Simulation summary

| Compound | Theory | Remark | Result |
|---|---|---|---|
| gas-phase conversion of CrO₂Cl₂ to CrO₂(NH₂NH)Cl via protonolysis by N₂H₄ with release of HCl | ωB97M-V//ωB97X-D3(BJ) | this method missed its lab check on transition metals' reaction enthalpies | reaction enthalpy ΔHr (298 K) -15.6 kJ mol⁻¹; ΔGr at 1 bar and 100 °C -7.6 kJ mol⁻¹; ΔGr at 1 bar and 200 °C -5.5 kJ mol⁻¹; ΔGr at 1 bar and 300 °C -3.5 kJ mol⁻¹; ΔGr at 1 bar and 400 °C -1.7 kJ mol⁻¹ |
| CoCl₂ + SiF₂ → Co(SiClF₂)Cl (insertion, gas phase) | PW6B95-D3(BJ)//ωB97X-D3(BJ) | the same calculation in ωB97M-V missed its lab check on transition metals' reaction enthalpies; a ground state's spin is unsure | reaction enthalpy ΔHr (298 K) -88.8 kJ mol⁻¹ |
| the gas-phase protolysis SiH2ClNH2 + NH3 → SiH2(NH2)2 + HCl | ωB97M-V//ωB97X-D3(BJ) | - | reaction enthalpy ΔHr (298 K) 43.2 kJ mol⁻¹; ΔGr at 1 bar and 100 °C 44.5 kJ mol⁻¹; ΔGr at 1 bar and 200 °C 44.6 kJ mol⁻¹; ΔGr at 1 bar and 300 °C 44.5 kJ mol⁻¹; ΔGr at 1 bar and 400 °C 44.2 kJ mol⁻¹ |
| the gas-phase abstraction GaF3 + GeH3 → GaF2 + GeH3F | ωB97M-V//ωB97X-D3(BJ) | - | reaction enthalpy ΔHr (298 K) -22.9 kJ mol⁻¹; ΔGr at 1 bar and 100 °C -26.2 kJ mol⁻¹; ΔGr at 1 bar and 200 °C -26.9 kJ mol⁻¹; ΔGr at 1 bar and 300 °C -27.5 kJ mol⁻¹; ΔGr at 1 bar and 400 °C -28.1 kJ mol⁻¹ |